| crystal | system | theory | remark | result |
|---|---|---|---|---|
| reaction AlH(Me-amd)* → Al(Me-amd)* + H* on Al/Cu-terminated θ-CuAl2(101) | Me-amd: N,N'-dimethylacetamidinate | harmonic transition-state theory on rev-vdW-DF2 | this method missed its lab check on barriers | log10 of the forward rate constant in s⁻¹ (200 °C) 10.3; log10 of the forward rate constant in s⁻¹ (300 °C) 10.6; log10 of the forward rate constant in s⁻¹ (400 °C) 10.9; log10 of the backward rate constant in s⁻¹ (300 °C, per site at unit coverages) 10.0 |
| CHCHCHCC* + O* → CCHCHCC* + OH* on Ir(100) | - | harmonic transition-state theory on optB88-vdW//rev-vdW-DF2 | the same calculation in rev-vdW-DF2 missed its lab check on barriers | log10 of the backward rate constant in s⁻¹ (300 °C, per site at unit coverages) 10.5 |